Calculated properties

Calculations on an Al adatom on W(211) with transition-state theory on RPBE with PBEsol's prefactor (remark: the same calculation in r2SCAN+rVV10 missed its lab check on barriers) yield a rate per path of hopping in the easiest direction (25 °C) of 230000 s⁻¹, a rate per path of hopping in the easiest direction (100 °C) of 6.7e+06 s⁻¹, a rate per path of hopping in the easiest direction (250 °C) of 3.1e+08 s⁻¹ and a rate per path of hopping in the easiest direction (400 °C) of 2.6e+09 s⁻¹.

With transition-state theory on PBEsol with r2SCAN+rVV10's prefactor, we obtain for a single Co adatom on a 1-ML pseudomorphic Rh overlayer on Ir(111) (remark: not checked against measurements; the added element's arrangement is assumed) a rate per path of hopping in the easiest direction (25 °C) of 2.2e+08 s⁻¹, a rate per path of hopping in the easiest direction (100 °C) of 1.4e+09 s⁻¹, a rate per path of hopping in the easiest direction (250 °C) of 1.1e+10 s⁻¹ and a rate per path of hopping in the easiest direction (400 °C) of 3.4e+10 s⁻¹.

With transition-state theory on RPBE with r2SCAN+rVV10's prefactor, we obtain for a single W adatom on the Cu(111) surface whose outermost layer is one-quarter Sb (remark: not checked against measurements; the adatom is metastable, as it's lower once it enters or rearranges the surface; functionals disagree on its spin; the added element's arrangement is assumed) a rate per path of hopping in the easiest direction (25 °C) of 4600 s⁻¹, a rate per path of hopping in the easiest direction (100 °C) of 290000 s⁻¹, a rate per path of hopping in the easiest direction (250 °C) of 3.2e+07 s⁻¹ and a rate per path of hopping in the easiest direction (400 °C) of 4.4e+08 s⁻¹.

Calculations on a single V adatom on Al(100) with transition-state theory on RPBE with r2SCAN+rVV10's prefactor (remark: the same calculation in r2SCAN+rVV10 missed its lab check on barriers) yield a rate per path of hopping in the easiest direction (25 °C) of 0.15 s⁻¹, a rate per path of hopping in the easiest direction (100 °C) of 77 s⁻¹, a rate per path of hopping in the easiest direction (250 °C) of 94000 s⁻¹ and a rate per path of hopping in the easiest direction (400 °C) of 4.8e+06 s⁻¹.

With transition-state theory on rev-vdW-DF2 with r2SCAN+rVV10's prefactor, we obtain for a single Rh adatom on monolayer 1T-PtSe2 (remark: the same calculation in r2SCAN+rVV10 missed its lab check on barriers) a rate per path of hopping in the easiest direction (25 °C) of 320 s⁻¹, a rate per path of hopping in the easiest direction (100 °C) of 35000 s⁻¹, a rate per path of hopping in the easiest direction (250 °C) of 7.4e+06 s⁻¹ and a rate per path of hopping in the easiest direction (400 °C) of 1.4e+08 s⁻¹.

Calculations on a single Fe adatom on clean TaC(100) with transition-state theory on RPBE with r2SCAN+rVV10's prefactor (remark: the same calculation in r2SCAN+rVV10 missed its lab check on barriers) yield a rate per path of hopping in the easiest direction (25 °C) of 4.6e+06 s⁻¹, a rate per path of hopping in the easiest direction (100 °C) of 5.6e+07 s⁻¹, a rate per path of hopping in the easiest direction (250 °C) of 9.6e+08 s⁻¹ and a rate per path of hopping in the easiest direction (400 °C) of 4.7e+09 s⁻¹.

Calculations on an individual Ag adatom on Pt(111) at +3% (tensile) in-plane biaxial strain with transition-state theory on PBEsol (remark: not checked against measurements; only a scale, as the barrier is under 3 kT) yield a rate per path of hopping in the easiest direction (400 °C) of 1.2e+11 s⁻¹.

Calculations on an isolated Al adatom on strained Au(111) (in-plane εxx = εyy = −1.5%) with transition-state theory on RPBE with r2SCAN+rVV10's prefactor (remark: not checked against measurements; only a scale, as the barrier is under 3 kT) yield a rate per path of hopping in the easiest direction (25 °C) of 2.3e+11 s⁻¹, a rate per path of hopping in the easiest direction (100 °C) of 4e+11 s⁻¹, a rate per path of hopping in the easiest direction (250 °C) of 7.6e+11 s⁻¹ and a rate per path of hopping in the easiest direction (400 °C) of 1.1e+12 s⁻¹.

Calculations on a Co adatom on Ag(110) with transition-state theory on PBEsol with r2SCAN+rVV10's prefactor (remark: the same calculation in r2SCAN+rVV10 missed its lab check on barriers; the adatom is metastable, as it's lower once it enters or rearranges the surface) yield a rate per path of hopping in the easiest direction (25 °C) of 3.8e+06 s⁻¹, a rate per path of hopping in the easiest direction (100 °C) of 5.7e+07 s⁻¹, a rate per path of hopping in the easiest direction (250 °C) of 1.2e+09 s⁻¹ and a rate per path of hopping in the easiest direction (400 °C) of 6.7e+09 s⁻¹.

Calculations on a Na adatom on Ru(0001) with transition-state theory on RPBE with r2SCAN+rVV10's prefactor (remark: the same calculation in r2SCAN+rVV10 missed its lab check on barriers; only a scale, as the barrier is under 3 kT) yield a rate per path of hopping in the easiest direction (25 °C) of 5.8e+11 s⁻¹, a rate per path of hopping in the easiest direction (100 °C) of 6.3e+11 s⁻¹, a rate per path of hopping in the easiest direction (250 °C) of 6.9e+11 s⁻¹ and a rate per path of hopping in the easiest direction (400 °C) of 7.2e+11 s⁻¹.

Calculations on a single N adatom on clean MgO(100) with transition-state theory on rev-vdW-DF2 with r2SCAN+rVV10's prefactor (remark: the same calculation in r2SCAN+rVV10 missed its lab check on barriers; assumes that the spin changes freely along the path) yield a rate per path of hopping in the easiest direction (25 °C) of 0.054 s⁻¹, a rate per path of hopping in the easiest direction (100 °C) of 78 s⁻¹, a rate per path of hopping in the easiest direction (250 °C) of 330000 s⁻¹ and a rate per path of hopping in the easiest direction (400 °C) of 3.4e+07 s⁻¹.